Calculations on the product complex of the gas-phase protolysis ZrH2Cl2 + H2 → ZrH3Cl + HCl (singlet) with r2SCAN-D4//ωB97X-D3(BJ) (remark: not checked against measurements) yield an enthalpy relative to the separated reactants at 298 K of 182.2 kJ mol⁻¹.
With PBE0-D3(BJ)//ωB97X-D3(BJ), we obtain for the reactant complex of the gas-phase ligand exchange Cu(P(CH3)3)(acac) + BH3 → CuH(P(CH3)3) + BH2OC(CH3)(CHC(CH3)(O)) (singlet; acac: acetylacetonate) (remark: not checked against measurements) an enthalpy relative to the separated reactants at 298 K of -123.7 kJ mol⁻¹.
Calculations on the entrance-channel complex of the gas-phase Ti(NH$_2$)$_3$I + NH$_3$ → Ti(NH$_2$)$_4$ + HI protolysis (calculated as a singlet) with PW6B95-D3(BJ)//ωB97X-D3(BJ) (remark: not checked against measurements) yield an enthalpy relative to the separated reactants at 298 K of -41.7 kJ mol⁻¹.
Calculations on the reactant-side complex along the gas-phase abstraction path from WCl$_5$ + GeH$_3$ to WCl$_4$ + GeH$_3$Cl (2S+1 = 3) with PBE0-D3(BJ)//ωB97X-D3(BJ) (remark: not checked against measurements; strong spin-orbit coupling is left out) yield an enthalpy relative to the separated reactants at 298 K of -23.6 kJ mol⁻¹.
With PW6B95-D3(BJ)//ωB97X-D3(BJ), we obtain for the reactant complex of the gas-phase protolysis MoHCp2I + HI → MoCp2I2 + H2 (calculated as a singlet) (remark: not checked against measurements) an enthalpy relative to the separated reactants at 298 K of -22.0 kJ mol⁻¹.
Calculations on an intermediate of the gas-phase ligand exchange Ti(CH3)CpCl2 + Al(CH3)3 → Ti(CH3)2CpCl + Al(CH3)2Cl (spin multiplicity 1, containing both the breaking and the forming bonds) with r2SCAN-D4//ωB97X-D3(BJ) (remark: not checked against measurements) yield an enthalpy relative to the separated reactants at 298 K of -17.2 kJ mol⁻¹.
Calculations on the reactant complex of the gas-phase protolysis MoH2(EtCp)2 + HCOOH → MoH2(EtCp)(HCOO) + EtCpH (singlet; EtCpH: 1-ethylcyclopentadiene) with PW6B95-D3(BJ)//ωB97X-D3(BJ) (remark: not checked against measurements) yield an enthalpy relative to the separated reactants at 298 K of -39.8 kJ mol⁻¹.
Calculations on the reactant complex of the gas-phase abstraction Ta(N(CH3)2)5 + H → Ta(CH3NCH2)(N(CH3)2)4 + H2 (doublet) with r2SCAN-D4//ωB97X-D3(BJ) (remark: not checked against measurements) yield an enthalpy relative to the separated reactants at 298 K of -71.0 kJ mol⁻¹.
With PBE0-D3(BJ)//ωB97X-D3(BJ), we obtain for the reactant-side complex (gas-phase ligand exchange, W(CH$_3$)$_6$ + Zn(C$_2$H$_5$)$_2$ → W(C$_2$H$_5$)(CH$_3$)$_5$ + Zn(C$_2$H$_5$)(CH$_3$)) (calculated as a singlet) (remark: not checked against measurements) an enthalpy relative to the separated reactants at 298 K of -17.6 kJ mol⁻¹.
With PBE0-D3(BJ)//ωB97X-D3(BJ), we obtain for the reactant complex of the gas-phase protolysis MoO2(acac)2 + HN(CH3)2 → MoO2(N(CH3)2)(acac) + Hacac (singlet; Hacac: acetylacetone (enol), acac: acetylacetonate) (remark: not checked against measurements) an enthalpy relative to the separated reactants at 298 K of -30.8 kJ mol⁻¹.
Calculations on the product complex of the gas-phase protolysis Pt(CH2CHCH2)2 + HI → Pt(CH2CHCH2)I + CH3CHCH2 (singlet) with PBE0-D3(BJ)//ωB97X-D3(BJ) (remark: not checked against measurements) yield an enthalpy relative to the separated reactants at 298 K of -155.9 kJ mol⁻¹.
With ωB97M-V//ωB97X-D3(BJ), we obtain for the product complex of the gas-phase protolysis W(CH3O)2F4 + CH3OH → W(CH3O)3F3 + HF (singlet) (remark: not checked against measurements) an enthalpy relative to the separated reactants at 298 K of -24.4 kJ mol⁻¹.
With r2SCAN-D4//ωB97X-D3(BJ), we obtain for the entrance-channel complex for gas-phase formation of Ni(SiClF$_2$)Cl from NiCl$_2$ and SiF$_2$ by insertion (2S+1 = 3) (remark: not checked against measurements) an enthalpy relative to the separated reactants at 298 K of -62.7 kJ mol⁻¹.
Calculations on an intermediate of the gas-phase silylation Ni(CH2CHCH2)Cp + Si2Cl6 → Ni(SiCl3)Cp + SiCl3CH2CHCH2 (singlet, whose only reacting bonds are the old Ni-C and the new Ni-Si) with PBE0-D3(BJ)//ωB97X-D3(BJ) (remark: not checked against measurements) yield an enthalpy relative to the separated reactants at 298 K of -22.3 kJ mol⁻¹.
Calculations on the product complex of the gas-phase protolysis Ir(EtCp)(CO)2 + CH3OH → Ir(CH3O)(CO)2 + EtCpH (singlet; EtCpH: 1-ethylcyclopentadiene) with r2SCAN-D4//ωB97X-D3(BJ) (remark: not checked against measurements) yield an enthalpy relative to the separated reactants at 298 K of 27.9 kJ mol⁻¹.
With r2SCAN-D4//ωB97X-D3(BJ), we obtain for the reactant complex of the gas-phase abstraction Ti(CH3CH(CH3)O)4 + CH3 → Ti(CH3CH(CH2)O)(CH3CH(CH3)O)3 + CH4 (doublet) (remark: not checked against measurements) an enthalpy relative to the separated reactants at 298 K of -5.5 kJ mol⁻¹.